clean (110) surface of molybdenum in comparison with amorphous Ta2O5 bearing 4.7 OH per square nanometer, initial uptake of Mo(CO)6 with no inhibitor, precursor pressure at the surface 10 Pa by transition-state theory on rev-vdW-DF2//r²SCAN+rVV10 (no better than guessing on published processes) (remark: this method missed its lab check on sticking probabilities; first steps on ideal surfaces, not a film's selectivity; one patch of a glass that a learned potential made; the slab has a lower form; this approach missed its lab check on selectivity; uptake on Mo(110) may be too high) -> lg of the substrate-to-substrate uptake rate ratio, Mo(110) divided by Ta2O5, T = 150 °C 13.2, lg of the substrate-to-substrate uptake rate ratio, Mo(110) divided by Ta2O5, T = 250 °C 11.5, lg of the substrate-to-substrate uptake rate ratio, Mo(110) divided by Ta2O5, T = 350 °C 10.3